Computed values

r2SCAN meta-GGA gives Ba3LaY3O9 (space group R3) a conduction-band effective mass of 0.48 m0.
DFT (PBEsol) predicts that ordered CsLiSe₀.₅Te₀.₅ (space group P4mm) (remark: doubtful: two programs disagree under PBEsol) has a conduction-band effective mass of 0.74 m0.
OFR2 gives Li₂MgSiTe₄ (space group I4̄2m) a conduction-band effective mass of 0.38 m0.
TASK gives AuCsO₈Se₂ (space group P1̄) (remark: doubtful) a conduction-band effective mass of 5.88 m0.
WC predicts that O₈Sb₂SnSr (space group C2/m) has a conduction-band effective mass of 0.35 m0.
TASK predicts that HfO₆SnSr₂ (space group C2/m) has a conduction-band effective mass of 0.50 m0.
DFT (PBEsol) predicts that BeCl₆GeK₂ (space group R3) has a conduction-band effective mass of 0.95 m0.
r2SCAN meta-GGA gives LiMg2GaS4 (space group I-42m) a conduction-band effective mass of 0.33 m0.
r2SCAN meta-GGA gives Pb4SeS2Te (space group C2/m) (remark: doubtful) a conduction-band effective mass of 0.16 m0.
DFT (PBEsol) predicts that Nb₂O₇Pb₂ (space group C2/m) has a conduction-band effective mass of 0.64 m0.
r2SCAN meta-GGA predicts that ZnGa2SSe3 (space group P1) has a conduction-band effective mass of 0.18 m0.
DFT (PBEsol) gives ClK₂O₆Y (space group Fm3̄m) a conduction-band effective mass of 0.61 m0.
r2SCAN meta-GGA predicts that Br₅Na₂Ni (space group I4mm) (remark: doubtful: it relaxed to a cell whose proportions differ from the given one's by over 8%) has a conduction-band effective mass of 1.35 m0.
DFT (PBEsol) predicts that RaSrPd2O6 (space group P3m1) has a conduction-band effective mass of 3.22 m0.
HSE06 hybrid DFT predicts that ordered Hg₀.₇₅Zn₀.₂₅Se₀.₂₅Te₀.₇₅ (space group Cm) (remark: doubtful: the gap is so narrow that the bands may be inverted) has a conduction-band effective mass of 0.02 m0.
optB88-vdW predicts that Ca₂O₅RbTa (space group Immm) has a conduction-band effective mass of 1.07 m0.
r2SCAN+D3(BJ)-ATM predicts that GaNbO4 (space group Pnc2) (remark: doubtful) has a conduction-band effective mass of 2.57 m0.
DFT (PBEsol) gives O₃SiZn (space group Amm2) a conduction-band effective mass of 0.41 m0.
r2SCAN+rVV10+SOC predicts that Cs2TaSI5 (space group I4mm) (remark: doubtful) has a conduction-band effective mass of 0.88 m0.
r2SCAN+D3(BJ) gives Ba₂Br₂MgS₂ (space group I4/mmm) a conduction-band effective mass of 0.77 m0.
TM gives La₆MoO₁₂ (space group R3̄) (remark: doubtful) a conduction-band effective mass of 4.50 m0.
HSE06 hybrid DFT gives PRbSn (space group R3m) (remark: doubtful) a conduction-band effective mass of 0.14 m0.
DFT (PBEsol) gives AuRb₃SSe (space group R3c) a conduction-band effective mass of 0.43 m0.
DFT (PBEsol) predicts that LiN₂Ta (space group I4̄2d) has a conduction-band effective mass of 0.49 m0.
r2SCAN meta-GGA gives O₂SScY (space group P4mm) a conduction-band effective mass of 0.86 m0.
DFT (PBEsol) gives ordered LaAl₀.₅Ga₀.₅O₃ (space group R3̄) a conduction-band effective mass of 1.48 m0.
GLLB-SC predicts that CaN₂SrZn (space group I4mm) has a conduction-band effective mass of 0.42 m0.
r2SCAN+D3(BJ) predicts that Hf₂S₂Se₄Sn (space group P3m1) has a conduction-band effective mass of 0.46 m0.
r2SCAN meta-GGA gives IrNaO₆Rb₂ (space group Fm3̄m) a conduction-band effective mass of 1.05 m0.
HLE17 gives FeRuSiZr (space group F4̄3m) (remark: doubtful: the gap is so narrow that the bands may be inverted) a conduction-band effective mass of 0.52 m0.
r2SCAN meta-GGA gives CsMgAgSe2 (space group Cmme) a conduction-band effective mass of 0.38 m0.
r2SCAN+rVV10 predicts that Ge3S5Te (space group P31m) has a conduction-band effective mass of 0.32 m0.